Simulation summary

crystal	space group	system	functional	remark	result
YCuAl2	C2/m	point defect Ta(Y) (20-fold site), 1 out of 9	mBEEF	-	electronic density of states near the Fermi level (within about 0.4 eV) 0.468 states/eV per atom
K2Pb2Ge2O7 (10-10)	P-3	15.0 Å thick layer	HISS	doubtful: it includes the strain energy of another functional's geometry	surface energy γ 0.68 J/m2
Sr2Lu2CP2	P-6m2	neutral point defect C(P), -0.75% biaxial strain in the (0001) plane of the ordered structure, 28-atom supercell	GGA-PBEsol	-	mean radial displacement of the defect's first coordination shell (positive outward) -0.040 Å; maximum host-atom displacement 0.172 Å
ScNiC2	P4/nmm	(100) surface, 5.0 Å film	HSE	-	calculated energy gap 0.00 eV